First-principles data

monoclinic SnBa3P3 (P2_1/c) was studied in r²SCAN+rVV10, where its energy of formation equals -1.12 eV/atom. Within r2SCAN, tetragonal Pt4Ni4V (I4/mmm) is found to have a shear modulus of 104 GPa and a Young's modulus of 272 GPa. The (001) surface plane of monoclinic AuAgTe (C2/m) was studied in r2SCAN, where its work function equals 5.01 eV. Measurements on MgO (Fm-3m) find a density of 3.58 g/cm³ (magnesia). magnesium oxide was studied in r2SCAN, where its density equals 3.58 g/cm³ and its energy above competing phases equals -1559 meV/atom.